DFT results

Task: estimate the r²SCAN+rVV10 result for SrGeTe3 (P21/c).
Answer: energy above hull 88 meV/atom, cohesive energy 3.46 eV/atom, density 5.01 g/cm³ and formation energy with spin-orbit coupling -0.753 eV/atom